intermetallic Nb3Ag2 (I4/mmm, no. 139), (110) face, film 7.1 angstroms in thickness
functional: HSE
mean density of states in a window of roughly ±0.2 eV centred on E_F: 0.554 states/eV per atom

MnPtCuAl, (110) film, about 11 Å thick, with Cd for the outermost Al
functional: HSE
mean density of states in a window of roughly ±0.2 eV centred on E_F: 0.311 states/eV per atom
spin polarisation of the electronic states near the Fermi level: -17.88 %
highest spin magnetic moment among all atomic sites: 4.376 μB

lanthanum tin oxide La4Sn2O (I4/mmm, no. 139)
functional: HSE
mean density of states in a window of roughly ±0.2 eV centred on E_F: 1.003 states/eV per atom

VW (P4/nmm), (001) surface, 12.2 Å film
functional: HSE
mean density of states in a window of roughly ±0.2 eV centred on E_F: 0.961 states/eV per atom

sodium nickel oxide NaNiO2 (Pmmn, no. 59), (010) face, film 11.3 angstroms in thickness
functional: BEEF-vdW
mean density of states in a window of roughly ±0.2 eV centred on E_F: 0.273 states/eV per atom

intermetallic RhPdZnGa (P4mm, no. 99), (110) face, film 12.9 angstroms in thickness
functional: DFT-LDA
mean density of states in a window of roughly ±0.2 eV centred on E_F: 0.305 states/eV per atom

chromium tungsten molybdenum nitride Cr2WMoN4 (P-6m2, no. 187), (11-20) face, film 5.6 angstroms in thickness
functional: HSE
mean density of states in a window of roughly ±0.2 eV centred on E_F: 0.123 states/eV per atom
spin polarisation of the electronic states near the Fermi level: 64.84 %
highest spin magnetic moment among all atomic sites: 2.619 μB

intermetallic Sc2NiGa, (110) film, thickness: approx. 9 Å, indexing: ordered cell, substitution: Co for outermost Ni
functional: HSE
mean density of states in a window of roughly ±0.2 eV centred on E_F: 0.605 states/eV per atom

Ti5Ru4Al (P4/mmm), (101) surface, 12.0 Å film
functional: vdW-DF3-opt2
mean density of states in a window of roughly ±0.2 eV centred on E_F: 0.625 states/eV per atom

TiTe2 (P63mc)
functional: TM
mean density of states in a window of roughly ±0.2 eV centred on E_F: 0.480 states/eV per atom

molybdenum cobalt nickel silicide Mo2CoNi2Si4 (P-3m1, no. 164), (10-10) face, film 6.5 angstroms in thickness
functional: HSE
mean density of states in a window of roughly ±0.2 eV centred on E_F: 0.321 states/eV per atom

intermetallic YPd2ZnGa2 (P-3m1, no. 164), (10-10) face, film 11.0 angstroms in thickness
functional: HSE
mean density of states in a window of roughly ±0.2 eV centred on E_F: 0.436 states/eV per atom

intermetallic Mg3Ir2CuIn3 (P-62m, no. 189), (10-10) face, film 13.2 angstroms in thickness
functional: HSE
remark: doubtful
mean density of states in a window of roughly ±0.2 eV centred on E_F: 0.344 states/eV per atom

intermetallic MoCo5 (P-62m, no. 189), (10-10) face, film 7.5 angstroms in thickness
functional: HSEsol
mean density of states in a window of roughly ±0.2 eV centred on E_F: 0.281 states/eV per atom
spin polarisation of the electronic states near the Fermi level: 14.43 %
highest spin magnetic moment among all atomic sites: 2.104 μB

intermetallic Ta2Pd (Fmmm, no. 69), (110) face, film 13.8 angstroms in thickness
functional: r2SCAN+SOC
mean density of states in a window of roughly ±0.2 eV centred on E_F: 0.779 states/eV per atom

L12 TaIr3 (Pm-3m), (311) surface, 7.0 Å film
functional: r2SCAN+SOC
mean density of states in a window of roughly ±0.2 eV centred on E_F: 0.860 states/eV per atom

intermetallic Hf2CoAu (P21/m, no. 11)
functional: HSEsol
mean density of states in a window of roughly ±0.2 eV centred on E_F: 0.446 states/eV per atom

intermetallic Sc3Rh2PdGa3 (P-62m, no. 189)
functional: HSE
remark: doubtful
mean density of states in a window of roughly ±0.2 eV centred on E_F: 0.483 states/eV per atom

intermetallic CaMg5La4 (P4/mmm, no. 123), (101) face, film 15.4 angstroms in thickness
functional: HSE03
mean density of states in a window of roughly ±0.2 eV centred on E_F: 0.901 states/eV per atom

vanadium tungsten tantalum carbide VWTaC3 (P3m1, no. 156)
functional: HSE
mean density of states in a window of roughly ±0.2 eV centred on E_F: 0.395 states/eV per atom

ordered W0.5Mo0.5, (111) film, film thickness ~7 Å
functional: optB86b-vdW
mean density of states in a window of roughly ±0.2 eV centred on E_F: 0.834 states/eV per atom

Y2Sb (P4/nmm)
functional: HSE
mean density of states in a window of roughly ±0.2 eV centred on E_F: 0.637 states/eV per atom

intermetallic Cu8Al, (100) film, ~8 Å slab cut parallel to {110} of the cubic parent structure, with Ni occupying the outermost Cu sites
functional: HSEsol
remark: doubtful
mean density of states in a window of roughly ±0.2 eV centred on E_F: 0.336 states/eV per atom

ordered MoSi0.5Ge1.5 (Cm, no. 8), (010) face, film 4.9 angstroms in thickness
functional: r²SCAN
mean density of states in a window of roughly ±0.2 eV centred on E_F: 0.466 states/eV per atom

intermetallic Au5Sn4 (I4/m, no. 87), (001) face, film 8.1 angstroms in thickness
functional: r²SCAN
remark: doubtful
mean density of states in a window of roughly ±0.2 eV centred on E_F: 0.392 states/eV per atom

Co2Ni (I4/mmm), (100) surface, 4.9 Å film
functional: GGA-PBEsol
mean density of states in a window of roughly ±0.2 eV centred on E_F: 1.065 states/eV per atom
spin polarisation of the electronic states near the Fermi level: -66.24 %
highest spin magnetic moment among all atomic sites: 1.859 μB

gadolinium manganese silicide GdMn2Si2 (I4/mmm, no. 139), (100) face, film 5.8 angstroms in thickness
functional: r²SCAN
mean density of states in a window of roughly ±0.2 eV centred on E_F: 0.605 states/eV per atom
spin polarisation of the electronic states near the Fermi level: 20.91 %
highest spin magnetic moment among all atomic sites: 7.246 μB

intermetallic Ni3Al2 (Fdd2, no. 43), (100) face, film 6.3 angstroms in thickness
functional: r²SCAN
mean density of states in a window of roughly ±0.2 eV centred on E_F: 0.635 states/eV per atom

nickel carbide Ni3C (P6322, no. 182), (11-20) face, film 4.5 angstroms in thickness
functional: r²SCAN
mean density of states in a window of roughly ±0.2 eV centred on E_F: 0.765 states/eV per atom

B2 ThSb
functional: r2SCAN+SOC
mean density of states in a window of roughly ±0.2 eV centred on E_F: 0.969 states/eV per atom
average electron speed at the Fermi level: 3.923 10⁵ m/s

Ti2GeSi3 (Pmm2), (110) surface, 4.5 Å film
functional: r2SCAN+D3(BJ)+SOC
mean density of states in a window of roughly ±0.2 eV centred on E_F: 0.536 states/eV per atom

intermetallic Mn4Fe2PtNi3 (P4mm, no. 99), (110) face, film 6.0 angstroms in thickness
functional: HISS
mean density of states in a window of roughly ±0.2 eV centred on E_F: 0.235 states/eV per atom
spin polarisation of the electronic states near the Fermi level: -18.87 %
highest spin magnetic moment among all atomic sites: 4.249 μB